Computed values

[LAK on r2SCAN geometries] amorphous In-Ga oxide (In:Ga = 1:2), O atom (bonded to 2 In and 2 Ga; 3.66 Å from the defect) at interstitial H (charge +1; as a hydroxyl; nearest metals Ga at 2.5 Å, Ga at 2.7 Å, Ga at 2.7 Å, In at 2.7 Å and Ga at 3.3 Å) (remark: such values missed their lab check; a learned potential made the glass): ¹⁷O C_Q = 4.26 MHz